Calculated properties

DFT (r2SCAN) predicts that triclinic ordered NiGe₀.₁₂₅Si₀.₈₇₅ (P1̄, no. 2) has a g(EF) of 0.26 per eV per atom.

r2SCAN+rVV10 predicts that monoclinic Ag₂PbAuBr₈ (P2/m, no. 10) has a g(EF) of 0.46 per eV per atom.

r2SCAN+rVV10 gives orthorhombic CsCeCoSe₃ (Cmcm, no. 63) a g(EF) of 0.41 per eV per atom.

DFT (r2SCAN) predicts that Ti2Rh5Ir (Amm2) has a g(EF) of 0.73 per eV per atom.

DFT (r2SCAN) predicts that orthorhombic LiIr₅Be₆ (Immm, no. 71) has a g(EF) of 0.30 per eV per atom.

DFT (r2SCAN) predicts that hexagonal ZnGa₃Al₃ (P6₃/m, no. 176) has a g(EF) of 0.37 per eV per atom.

r2SCAN+rVV10 gives monoclinic Cs₂Ce₂PuSe₆ (C2/m, no. 12) a g(EF) of 1.23 per eV per atom.

r2SCAN+rVV10 gives monoclinic La₂YZrAs₄ (P2/m, no. 10) a g(EF) of 0.25 per eV per atom.

DFT (r2SCAN) predicts that tetragonal MgPd₅Ag₂ (I4/mmm, no. 139) has a g(EF) of 0.71 per eV per atom.

DFT (r2SCAN) predicts that hexagonal HfTe (P6̄m2, no. 187) has a g(EF) of 0.092 per eV per atom.

DFT (r2SCAN) predicts that hexagonal Nb₅Si₃ (pentaniobium trisilicide) (P6₃/mcm, no. 193) has a g(EF) of 0.51 per eV per atom.

DFT (r2SCAN) gives AgZrSnS4 (Imma) a g(EF) of 0.31 per eV per atom.

DFT (r2SCAN) predicts that Pd12PtIn3 (P4/mmm) has a g(EF) of 0.94 per eV per atom.

DFT (r2SCAN) gives tetragonal Ba₂Au₃AlSn₄ (P4̄m2, no. 115) a g(EF) of 0.37 per eV per atom.

DFT (r2SCAN) predicts that monoclinic Ti₃Pd₄Zn₂ (C2/m, no. 12) has a g(EF) of 0.49 per eV per atom.

r2SCAN+rVV10 gives orthorhombic Ba₂ZnSbS₅ (Cmc2₁, no. 36) a g(EF) of 0.31 per eV per atom.

DFT (r2SCAN) gives Heusler LiRh₂Si a g(EF) of 0.23 per eV per atom.

DFT (r2SCAN) gives tetragonal ErNi₂B₂C (I4/mmm, no. 139) a g(EF) of 0.55 per eV per atom.

DFT (r2SCAN) predicts that trigonal V₂W (P3̄m1, no. 164) has a g(EF) of 1.12 per eV per atom.

DFT (r2SCAN) predicts that orthorhombic Sc₃Pt (Pnma, no. 62) has a g(EF) of 1.11 per eV per atom.

DFT (r2SCAN) gives monoclinic Ag₂CuTe₂S₆ (C2/m, no. 12) a g(EF) of 0.29 per eV per atom.

DFT (r2SCAN) gives FeNi12In3 (P4/mmm) a g(EF) of 0.58 per eV per atom.

r2SCAN+rVV10 gives SrZn2Bi2 (I4/mmm) a g(EF) of 0.24 per eV per atom.

r2SCAN+rVV10 predicts that CsFeTiSe3 (P21/m) has a g(EF) of 0.27 per eV per atom.

r2SCAN+rVV10 gives orthorhombic La₄SnSbN (Cmcm, no. 63) a g(EF) of 0.47 per eV per atom.

DFT (r2SCAN) predicts that orthorhombic La₃ZrN₄ (Cmmm, no. 65) has a g(EF) of 0.19 per eV per atom.

DFT (r2SCAN) gives orthorhombic Pd₅Ge (Cmmm, no. 65) a g(EF) of 0.53 per eV per atom.

DFT (r2SCAN) predicts that orthorhombic ordered LaHf₀.₅Zr₀.₅Pt (Ibam, no. 72) has a g(EF) of 0.78 per eV per atom.

DFT (r2SCAN) predicts that monoclinic MnPd₄Bi (C2/m, no. 12) has a g(EF) of 0.49 per eV per atom.

DFT (r2SCAN) gives orthorhombic La₃IrIn₂ (Cmmm, no. 65) a g(EF) of 0.94 per eV per atom.

DFT (r2SCAN) gives CrCoP2 (Pmc21) a g(EF) of 0.37 per eV per atom.

DFT (r2SCAN) gives tetragonal Cr₂Ni₉Pd (P4/mmm, no. 123) a g(EF) of 1.01 per eV per atom.